Computed values

* an intermediate of the gas-phase ligand exchange Ni(CH2CHCH2)Cp + Ga(CH3)3 → Ni(CH3)Cp + Ga(CH2CHCH2)(CH3)2, singlet, with both the old and the new bonds: PBE0-D3(BJ)//ωB97X-D3(BJ) (remark: not checked against measurements) enthalpy at 298 K relative to the separated reactants 36.1 kJ/mol
* product complex of the vapor-phase ligand redistribution InCl3 + Ga(CH3)3 → In(CH3)Cl2 + Ga(CH3)2Cl, singlet state: r2SCAN-D4//ωB97X-D3(BJ) (remark: not checked against measurements) enthalpy at 298 K relative to the separated reactants -171.3 kJ/mol
* pre-reaction complex of the gas-phase protolysis Ga(C2H5)3 + PH3 → Ga(C2H5)2(PH2) + C2H6, singlet state: PW6B95-D3(BJ)//ωB97X-D3(BJ) (remark: not checked against measurements) enthalpy at 298 K relative to the separated reactants -33.5 kJ/mol
* gas-phase Si(OCH3)4···AlCl3 adduct formed prior to ligand exchange to SiCl(OCH3)3 and Al(CH3O)Cl2, singlet state: PBE0-D3(BJ)//ωB97X-D3(BJ) (remark: not checked against measurements) enthalpy at 298 K relative to the separated reactants -132.1 kJ/mol